tantalum carbosulfide (R3m) by GGA-PBE -> magnetic moment 0.00 μB/atom
CaBiI (P2<sub>1</sub>/m) by r²SCAN+rVV10 -> magnetic moment 0.00 μB/atom
RbAuP (P4/nmm) by r²SCAN+rVV10 -> magnetic moment 0.00 μB/atom
Sn5Te4 (P-3m1) by r²SCAN -> magnetic moment 0.00 μB/atom
cesium hexabromobismuthate(III) (P2<sub>1</sub>/c) by r²SCAN+rVV10 -> magnetic moment 0.00 μB/atom
KNbTeO6 (Pnma) by r²SCAN -> magnetic moment 0.00 μB/atom
PdPtP<sub>4</sub> (P2<sub>1</sub>/c) by HSE -> magnetic moment 0.00 μB/atom
LiGe (P2/m) by r²SCAN -> magnetic moment 0.00 μB/atom
Gd<sub>2</sub>NpO<sub>6</sub> (Immm) by r²SCAN (remark: the magnetic order is undecided) -> magnetic moment 1.67 μB/atom
Ru<sub>2</sub>VGa (Cmcm) by r²SCAN -> magnetic moment 0.00 μB/atom
CaPbF4 (I41/amd) by r²SCAN+rVV10 -> magnetic moment 0.00 μB/atom
TlGeBr2Cl (Cm) by r²SCAN+rVV10 -> magnetic moment 0.00 μB/atom
SbBr<sub>2</sub> (I4/mcm) by r²SCAN+rVV10 -> magnetic moment 0.00 μB/atom
Cs3AgGe4 (P-4m2) by r²SCAN -> magnetic moment 0.00 μB/atom
CaPt6B4 (P-3m1) by r²SCAN+rVV10 -> magnetic moment 0.00 μB/atom
Mg3Ag12Cd3Al2 (R32) by GGA-PBEsol -> magnetic moment 0.00 μB/atom